Simulation summary

When CrFeO3 (R32, rhombohedral) ((11-20) biaxial strain, ε_∥ = +2.25%, ε_⊥ = 0) is calculated with rigid-ion Morse (force field), the energy relative to the unstrained cell is 15.31 meV/atom and the mean in-plane stress, positive in tension is 10.75 GPa.